Simulation summary

- Al2SeS [P-6m2]: PBE+D4 formation enthalpy -0.78 eV per atom
- GeHf5N8 [Pm, #6]: PW91 (remark: doubtful: it includes the strain energy of another functional's geometry) formation enthalpy -1.29 eV per atom
- W3TaS2Se6 [P3m1, #156]: PBE (remark: doubtful: it includes the strain energy of another functional's geometry) formation enthalpy -0.65 eV per atom
- Pb2ZrSnO6 [P4mm, #99]: r2SCAN formation enthalpy -2.18 eV per atom